formula & symmetry & case & functional & remark & result \\
\hline
SnCSi$_{2}$O$_{8}$ & C2, #5 & +1.5% biaxial strain in the (010) plane & CHGNet 0.3.0 (machine-learned potential) & - & strain-induced change in total energy 1.015 meV atom⁻¹; ⟨σ$_{∥}$⟩ (tension positive) 0.860 GPa \\
Ta5NbC2N4 & Cm & +3% uniaxial strain along [001], other dimensions held & PET-OMat-S (machine-learned potential) & - & strain-induced change in total energy 15.31 meV atom⁻¹; σ$_{uniaxial}$ (tensile > 0) 13.59 GPa \\
α-silicon nitride & P31c, #159 & +2.4% biaxial strain in the (0001) plane & LDA & - & strain-induced change in total energy 17.67 meV atom⁻¹; ⟨σ$_{∥}$⟩ (tension positive) 11.30 GPa \\
Mg$_{3}$Cd$_{2}$O$_{5}$ & I4/mmm, #139 & +2.4% biaxial strain in the (100) plane, other dimensions held & vdW-DF-cx & - & strain-induced change in total energy 13.27 meV atom⁻¹; ⟨σ$_{∥}$⟩ (tension positive) 7.322 GPa \\
LaNdCuO$_{4}$ & I4mm, #107 & -0.8% uniaxial strain along [110] & MACE-MPA-0 (machine-learned potential) & - & strain-induced change in total energy 0.679 meV atom⁻¹; σ$_{uniaxial}$ (tensile > 0) -1.907 GPa \\
LaBiFe$_{2}$O$_{6}$ & R3, #146 & -1.6% biaxial strain in the (0001) plane & PET-OMat-S (machine-learned potential) & - & strain-induced change in total energy 6.461 meV atom⁻¹; ⟨σ$_{∥}$⟩ (tension positive) -5.154 GPa \\
W$_{3}$MoGe$_{2}$Si$_{6}$ & C2/m, #12 & -2% biaxial strain in the (100) plane & PET-OMat-S (machine-learned potential) & - & strain-induced change in total energy 16.17 meV atom⁻¹; ⟨σ$_{∥}$⟩ (tension positive) -9.602 GPa \\
Zr$_{5}$C$_{2}$N$_{3}$ & R-3m, #166 & -2.4% biaxial strain in the (0001) plane & SevenNet-l3i5 (machine-learned potential) & - & strain-induced change in total energy 20.71 meV atom⁻¹; ⟨σ$_{∥}$⟩ (tension positive) -11.31 GPa \\
SnSi2 & I4/mmm & -2.25% biaxial strain in the (110) plane & r²SCAN & doubtful & strain-induced change in total energy 10.79 meV atom⁻¹ \\
Ti4C3 & R3m & +1% uniaxial strain along [0001] & MEAM (force field) & doubtful: it relaxed to a cell whose proportions differ from the given one's by over 8% & strain-induced change in total energy 1.063 meV atom⁻¹; σ$_{uniaxial}$ (tensile > 0) 2.851 GPa \\
C40 HfSn$_{2}$ & - & +2.4% biaxial strain in the (0001) plane & r²SCAN & doubtful & strain-induced change in total energy 16.97 meV atom⁻¹ \\
Mn$_{2}$OS & P2$_{1}$/m, #11 & -1.6% biaxial strain in the (100) plane & SevenNet-l3i5 (machine-learned potential) & doubtful: it relaxed to a cell whose proportions differ from the given one's by over 8% & strain-induced change in total energy 4.816 meV atom⁻¹; ⟨σ$_{∥}$⟩ (tension positive) -3.083 GPa \\
β-silver bismuth selenide & - & +3% uniaxial strain along [0001], other dimensions held & MACE-MPA-0 (machine-learned potential) & - & strain-induced change in total energy 4.591 meV atom⁻¹; σ$_{uniaxial}$ (tensile > 0) 1.896 GPa \\
Cr3Si-type V$_{3}$As & - & +1.5% biaxial strain in the (110) plane & r²SCAN & - & strain-induced change in total energy 7.253 meV atom⁻¹; ⟨σ$_{∥}$⟩ (tension positive) 5.810 GPa \\
potassium hexafluorotitanate & P-3m1, #164 & +3% shear strain between [11-20] and [1-100] & PBE & - & strain-induced change in total energy 0.710 meV atom⁻¹; σ$_{shear}$ 0.494 GPa \\
zinc-blende gallium arsenide & F-43m, #216 & +3% uniaxial strain along [110] & GFN1-xTB (tight binding) & - & strain-induced change in total energy 4.821 meV atom⁻¹; σ$_{uniaxial}$ (tensile > 0) 2.101 GPa \\
MgZnSe$_{2}$ & P3m1, #156 & +0.5% uniaxial strain along [1-100] & MACE-MPA-0 (machine-learned potential) & - & strain-induced change in total energy 0.112 meV atom⁻¹; σ$_{uniaxial}$ (tensile > 0) 0.281 GPa \\
2H-SnS2 & P-3m1 & -0.8% biaxial strain in the (0001) plane & PET-OMAD-S+D3(BJ) (machine-learned potential) & - & strain-induced change in total energy 1.229 meV atom⁻¹; ⟨σ$_{∥}$⟩ (tension positive) -1.151 GPa \\
In7P6As & Imm2 & -1.5% uniaxial strain along [001] & PET-OMat-S (machine-learned potential) & - & strain-induced change in total energy 0.963 meV atom⁻¹; σ$_{uniaxial}$ (tensile > 0) -0.758 GPa \\
CuPt-ordered Ga$_{2}$PAs & R3m, #160 & +1.5% uniaxial strain along [11-20] & MACE-MPA-0+D3(BJ) (machine-learned potential) & - & strain-induced change in total energy 1.597 meV atom⁻¹; σ$_{uniaxial}$ (tensile > 0) 1.577 GPa \\
Ta5NbN6 & Cm & +2% uniaxial strain along [100] & r²SCAN & - & strain-induced change in total energy 6.272 meV atom⁻¹; σ$_{uniaxial}$ (tensile > 0) 8.780 GPa \\
bismuthinite (bismuth sulfide) & - & -1.2% biaxial strain in the (001) plane & PET-OMat-S+D3(BJ) (machine-learned potential) & - & strain-induced change in total energy 1.998 meV atom⁻¹; ⟨σ$_{∥}$⟩ (tension positive) -1.109 GPa \\
monoclinic lanthanum tantalate & P2$_{1}$/c, #14 & -0.75% uniaxial strain along [100] & PBEsol & - & strain-induced change in total energy 0.441 meV atom⁻¹; σ$_{uniaxial}$ (tensile > 0) -1.178 GPa \\
Ga2AsSb & P3m1 & +3% biaxial strain in the (0001) plane, other dimensions held & PET-OMAD-S (machine-learned potential) & - & strain-induced change in total energy 17.69 meV atom⁻¹; ⟨σ$_{∥}$⟩ (tension positive) 3.484 GPa \\